Computed values

At the r2SCANh level, CdSnSeTe [P6_3mc, No. 186] shows a calculated smallest valence-to-conduction band gap at the same k-point of 0.971 eV.
At the r²SCAN level, InLuSr2Te4 [Imma, No. 74] (C2/m order with 62% unlike pairs) shows an E_f of -1.48 eV/atom.
At the PBEsol+SOC level, NbRuO4 [Cmmm] shows an electronic density of states near the Fermi level (within about 0.2 eV) of 0.677 states/eV per atom.
At the r2SCAN+D3(BJ) level, ordered Ta0.5Nb0.5S2 [P2/m, No. 10] shows an index of refraction n for 193 nm light of 2.430 and an extinction coefficient k at 193 nm of 2.027.
According to PET-OMat-S (machine-learned potential), W2NbB6 [R-3m, No. 166] has a cell volume per atom of 9.0 Å^3/atom.
At the PBEsol level, Fe4AlSi3 [P4/mmm] (-1.6% biaxial strain in the (100) plane) shows a cell volume per atom of 10.2 Å^3/atom.
According to MACE-MPA-0 (machine-learned potential), In3Ni3RuTi [Amm2, No. 38] has a bulk modulus K of 128 GPa.
At the PBEsol level, GaAlCdS2Te2 [C2, No. 5] shows an E_f of -0.58 eV/atom.
At the r²SCAN level, BaSrNi2Sn2 [Cm] shows a cell volume per atom of 26.5 Å^3/atom.
At the r²SCAN level, AuSb3O6 [P2/m] (at 5 GPa) shows a conduction-band effective mass of 0.92 m_e.
At the r²SCAN level, Sn2MgPbS4 [Cmmm, No. 65] (on the lattice of PbMgSn2Se4) shows an average nearest-neighbor distance of 2.895 Å and a S-site bond length averaged over the 6 nearest neighbours of 2.970 Å.
According to optB88-vdW, CuRuCaSi2 [I-4m2, No. 119] (-1% biaxial strain in the (001) plane) has an electronic density of states near the Fermi level (within about 0.2 eV) of 0.548 states/eV per atom.
At the r²SCAN level, Ir3Ca5S12 [P-62m, No. 189] (+0.8% uniaxial strain along [1-100]) shows an electronic density of states near the Fermi level (within about 0.4 eV) of 0.650 states/eV per atom, a ΔE vs. the undeformed cell of 0.105 meV/atom and a tension-positive uniaxial stress of 0.179 GPa.
According to PBEsol, Pd3PtNb2 [Pmm2, No. 25] (+1.5% biaxial strain in the (100) plane) has an electronic density of states near the Fermi level (within about 0.2 eV) of 0.604 states/eV per atom, a ΔE vs. the undeformed cell of 8.455 meV/atom and an avg. in-plane stress (+ = tension) of 6.071 GPa.
According to PBEsol, ordered Cd0.5Zn0.5S [P3m1, No. 156] (+1% biaxial strain in the (0001) plane) has a conduction-band effective mass of 0.14 m_e.
According to PBEsol, ZrHf3Si2Te2 [P3m1, No. 156] has a bulk modulus K of 112 GPa.
According to PBEsol, GaZnCu6 [P-6m2, No. 187] has an E_f of -0.10 eV/atom.
At the optB88-vdW level, Pd2Y2O5 [P4_2/m, No. 84] (on the lattice of Y2Co2O5) shows a calculated smallest valence-to-conduction band gap at the same k-point of 1.715 eV.
At the OFR2 level, InSbSSe2 [P3m1, No. 156] (+0.5% uniaxial strain along [11-20]) shows a directionally averaged hole effective mass (harmonic mean) of 0.529 m_e and a median photon energy hν for optical transitions of 3.122 eV.
At the r²SCAN level, Ni7W [Fm-3m, No. 225] shows an electronic density of states near the Fermi level (within about 0.2 eV) of 0.898 states/eV per atom, a spin polarization P close to the Fermi level of -42.19 % and a maximum local spin moment of 0.871 μB.
At the r²SCAN level, ZnHg4Se4Te [Imm2, No. 44] shows a lattice parameter a of 4.345 Å, a lattice constant b of 4.371 Å, a unit-cell edge length c of 30.93 Å, a mass per unit volume of 7.412 g/cm^3, an average nearest-neighbor distance of 2.643 Å and a minimum first-shell distance around Hg of 2.678 Å.
According to Stillinger-Weber (force field), Zn2Hg2CdS5 [R3m, No. 160] has a lowest ω_opt(Γ) (< 0 if imaginary) of 20.43 1/cm.
According to vdW-DF-cx, AgIn5 [Cmmm] has an electronic density of states near the Fermi level (within about 0.2 eV) of 0.432 states/eV per atom.
At the PBEsol level, PtIrGe2Si2 [R-3m, No. 166] shows a cell volume per atom of 16.5 Å^3/atom.